monoclinic HfO₂ in P2₁/c, no. 14, Sc substitutional on Hf complexed with an Y substitutional on Hf; HSE (remark: the host may rearrange around Sc_Hf–Y_Hf(+1); the host may rearrange around Sc_Hf(+1)); binding energy of the complex (energy released on pairing) for (Sc_Hf–Y_Hf) (q = +1) formed from Sc_Hf (q = +1) + Y_Hf (q = 0): 1.26 eV